DFT results

Formula; Space group; Case; Theory; Remark; Result; experimental value
Mg4CaSr(10-10) surface; P63mc, no. 186; 16.5 Å thick film; PBEsol; -; DOS within ~0.2 eV of E_F 0.796 states/eV per atom; -
Zn3CuAg(11-20) surface; P3m1, no. 156; 4.2 Å thick film; LDA; doubtful: it includes the strain energy of another functional's geometry; γ_surf 1.33 J m-2; -
InVSe4; P2/m; sheet, 1 layer; PBE; -; workfunction 5.70 eV; -
Ga2Al2As3Sb; Pmm2; -; PBEsol; -; electron band mass 0.13 m0; -
CuBiSeO(100) surface; P4/nmm, no. 129; 5.9 Å thick film; PBE; -; workfunction 3.97 eV; -
IrO2(100) surface; P42/mnm, no. 136; 6.8 Å thick film; PBE; -; "mean nearest-neighbour distance 1.970 Å; film thickness measured between the outermost atomic centers 6.590 Å; smallest interatomic separation 1.966 Å"; -
MgBC(11-20) surface; P-6m2, no. 187; 10.0 Å thick film; PBEsol; -; γ_surf 1.74 J m-2; -
AgCu2; P-3m1; In substituting for Ag, 1 in 9; r²SCAN; -; "lattice parameter a 2.739 Å; c-axis length 6.362 Å; mean dopant-site bond length (CN = 12) 2.747 Å; per-atom volume change ΔV/V_0 1.122 %"; -
Ag2Na3Cl5(010) surface; Immm, no. 71; 5.5 Å thick film; PBE; -; electron affinity (EA) 2.98 eV; -
In2Au; P4/nmm, no. 129; -; PBE; -; "lattice parameter a 3.693 Å; c-axis length 10.64 Å; density 9.764 g/cm^3; mean nearest-neighbour distance 3.081 Å; smallest interatomic separation 2.944 Å"; In2Au (Fm-3m): density 10.3 g/cm³
ZnMgSi2O6; I222, no. 23; -; PBEsol; -; electron band mass 0.49 m0; -
Ge3Si5; P1, no. 1; indium dopant on a silicon site (In_{Si}) (site 5 of 5), site fraction 1/20; r²SCAN; doubtful: it includes the strain energy of another functional's geometry; substitution energy 1.32 eV; -
TaNbN2; P-6; -; PBEsol; -; theoretical E_g 0.00 eV; -
AgAsO2(001) surface; C2, no. 5; 12.6 Å thick film; r²SCAN; doubtful: it includes the strain energy of another functional's geometry; γ_surf 0.36 J m-2; -
A7 Sb(10-11) surface; -; 10.8 Å thick film; LDA; doubtful; workfunction 4.67 eV; Sb (R-3m): work function 4.55 eV (polycrystal, preferred literature value)
Ga3InSe2S2; P3m1, no. 156; -; HSE06@PBE; -; "theoretical widest gap in the density of states around E_F 1.703 eV; theoretical HOMO-LUMO energy gap ΔE_HL 1.703 eV"; -
Mg2SO; P4/mmm; (110) surface, 19.4 Å film; MACE-MPA-0 (machine-learned potential); -; γ_surf -0.44 J m-2; -
Au; Im-3m; (111) surface, 4.8 Å film; LDA; -; theoretical E_g 0.00 eV; bulk Au (phase not stated): band gap 0 eV (a metal, no gap)
Ti2FeS2Se2(001) surface; C2/m, no. 12; 5.2 Å thick film; PBE; doubtful; workfunction 4.88 eV; -
Zr2CN; P-3m1, no. 164; neutral zirconium vacancy (V_{Zr}) (next to 6 C), 36-atom supercell, elemental reference states; PBE; -; defect formation enthalpy ΔH_f 8.44 eV; -
MoW(100) surface; Cmmm, no. 65; 7.9 Å thick film; PBEsol; -; workfunction 4.17 eV; -
TaS2; -; niobium dopant on a tantalum site (Nb_{Ta}) in a sheet, doped with 14.3% niobium; RPBE; -; workfunction 5.14 eV; -
PbSi3; R3m, no. 160; arsenic dopant on a silicon site (As_{Si}) (next to 3 Pb and 1 Si), doped with 16.7% arsenic; PBEsol; -; "lattice parameter a 4.021 Å; c-axis length 21.35 Å; mean dopant-site bond length (CN = 4) 2.646 Å; per-atom volume change ΔV/V_0 2.753 %"; -
SnGe2Sb6S3Te9; Cm, no. 8; neutral tellurium vacancy (V_{Te}) (site 6 of 6), 42-atom host supercell; optB88-vdW; -; theoretical HOMO-LUMO energy gap ΔE_HL 0.034 eV; -